Calculated properties

Calculations on tetragonal Bi₄Sc₅Te (space group I4/m, tetragonal) with r2SCAN+rVV10 yield a computed E_gap of 0.00 eV. Calculations on Mn2Co3Al (space group Cmmm) with r2SCAN yield a shear elastic modulus of 124 GPa and an elastic modulus of 308 GPa. Calculations on hexagonal MoTe₂ (space group P6₃/mmc, hexagonal) with HSE06+D3 yield a computed E_gap of 0.88 eV. Measurements on it find a band gap of 1.0 eV (indirect, bulk). With r2SCAN+rVV10, we obtain for rhombohedral Ga₃Se (space group R3̄m, rhombohedral) a shear elastic modulus of 32 GPa and an elastic modulus of 80 GPa.